DFT results

LAK on r²SCAN geometries run on a-InGaZnO₄ at a low density of 5.24 g/cm³, O atom (bonded to 2 In and 1 Zn; 3.49 Å from the defect) at interstitial H (charge -1; as a hydroxyl; nearest metals Zn at 2.5 Å, In at 2.7 Å, In at 2.7 Å, Zn at 3.1 Å and In at 3.3 Å) (remark: such values missed their lab check; a learned potential made the glass; it may ionize in a larger cell; metals trap two of the electrons, and in HSE06 such forms are almost never as stable as charge +1; includes a lasting rearrangement of the glass) finished: ¹⁷O NMR quadrupolar coupling parameter C_Q = 5.42 MHz
B3LYP-D4/C-PCM run on aqueous cleavage of the Si-F bond of Si(OSiH3)(OH)2-F (a cluster model of fluorinated SiO2) by OH⁻, 3 further explicit waters, etchant at 1 mol/L, associative path (remark: this method missed its lab check) finished: ΔG at 25 °C from the lower to the upper of the two points defining the ωB97M-V barrier = 63.7 kJ mol⁻¹
r²SCAN+rVV10 run on amorphous SiO2 with 4.1 OH per nm², band of the torsion of OH bonded to Si (one mode per cell) at the reacting site after the step O-H* + SiH3(NiPr2) → O-SiH3* + HNiPr2, 1.5 nm² cell (remark: not checked against measurements; one small patch, and a learned potential made the glass; the product may have lower forms; less sure, as it couples to atoms that were held) finished: IR band intensity per simulation cell (electric field along the surface normal) = 25 km/mol
LDA on rescaled PBEsol geometries run on RuAl [Pm-3m], (5 -1 1) surface, unreconstructed, vicinal to Al-ended (100), second lowest-energy edge termination in PBEsol at midway chemical potentials, whose least coordinated atom is Al with 4 neighbours, with 1 more Al atom per period than the crystal and its terraces would have (remark: not checked against measurements) finished: surface energy γ (chemical potentials midway between the pure elements' limits) = 2.00 J/m2
HSE06 hybrid DFT run on beta-trisilicon tetranitride, Ta interstitial finished: d_NN(Ta–N) at q = +3 = 2.34 Å, d_NN(Ta–N) at q = +2 = 2.37 Å, d_NN(Ta–N) at q = +1 = 2.39 Å, d_NN(Ta–N) at q = 0 = 2.43 Å, d_NN(Ta–N) at q = -1 = 2.46 Å
rev-vdW-DF2//r²SCAN+rVV10 run on Ru(0001), with a full layer of H in fcc hollows, (cyclopentadienyl)tris(dimethylamido)hafnium adsorbed, 1.01 nm² cell (remark: not checked against measurements; a lower, reacted state exists) finished: molecular adsorption energy, E(surface + molecule) − E(surface) − E(molecule) = -0.85 eV
HSE06 hybrid DFT run on zinc-blende gallium monoarsenide [F4̄3m], N interstitial, charge 0, spin 1/2, about C2v symmetry, nucleus: As with 1 N at 1.78 Å and 2 Ga at 2.41 Å, with the most spin (remark: the isotropic part lacks core polarization; in a test radical the isotropic part was over 25% off the all-electron value) finished: arsenic-75 hyperfine tensor eigenvalue with the smallest absolute value = -119 MHz, intermediate-magnitude principal value of the ⁷⁵As hyperfine tensor = -128 MHz, ⁷⁵As A-tensor principal value A_3 (ordered by increasing magnitude) = 561 MHz
rev-vdW-DF2//r²SCAN+rVV10 run on amorphous Ta₂O₅ with a surface OH concentration of 4.7 per nm², reaction O-Hf(C5H5)(NMe2)2* + H2O → O-Hf(C5H5)(NMe2)(OH)* + HNMe2 (co-reactant's ligand exchange; following O-H* + HfCp(NMe2)3 → O-Hf(C5H5)(NMe2)2* + HNMe2; the grafted Hf is bonded to one O of the surface), 1.27 nm² cell (remark: r2SCAN+rVV10 missed its lab check on barriers; a higher saddle may lie on the way; a lower path may exist; one patch of a glass that a learned potential made; other bonds change too; the barrier may be largely the molecule's release from another site) finished: backward barrier from the adsorbed products = 0.85 eV, energetic span δE, max(E_j − E_i) with state j after state i, desorption included = 1.22 eV